DFT results

We ran DFT-r2SCAN on Ti₃PdC₂ [No. 194] and found that its density of states at the Fermi level is 0.73 per eV per atom.
When HfTiB₃ [No. 63] is calculated with DFT-r2SCAN, the density of states at the Fermi level is 0.24 per eV per atom.
When AgAu2F8 [P-1] is calculated with r²SCAN+rVV10, the elastic constant C45 is 1.2 GPa, the elastic constant C46 is 5.0 GPa and the elastic constant C56 is -1.0 GPa.
We ran DFT-r2SCAN on CdSO₄·H₂O [No. 14] and found that its m_h* (∥ b) is 1.9 m_0, its effective hole mass along a direction tilted 11° from the c axis is 3.0 m_0 and its valence-band hole effective mass at an angle of 11° to the reciprocal axis a* is 5.2 m_0.